{"formula": "NbRuO4", "sg": "Cmmm, No. 65", "xc": "DFT (LDA)", "lattice constant a [Å]": 6.435, "lattice constant b [Å]": 6.533, "lattice constant c [Å]": 3.074, "density [g/cm³]": 6.629, "mean distance to the nearest neighbour [Å]": 1.978}
{"formula": "ZrNbCN", "sg": "P4/mmm", "xc": "DFT-PBEsol", "density of states within about 0.2 eV of the Fermi level [states/eV per atom]": 0.359, "mean Fermi velocity [10⁵ m/s]": 7.824, "shear modulus (Hill average) [GPa]": 186.3, "Young's modulus (Hill average) [GPa]": 460.2, "elastic constant C11 [GPa]": 546.0, "elastic constant C12 [GPa]": 239.3}
{"formula": "Ba3MnSi3", "sg": "Cmce, No. 64", "xc": "DFT-PBE", "calculated gap between filled and empty bands at the mesh's k-points, which can be wider than the band gap (0 if under 0.1 eV) [eV]": 0.00}
{"formula": "MgZnO2", "sg": "P3m1", "xc": "DFT-PBEsol", "static permittivity": 7.7}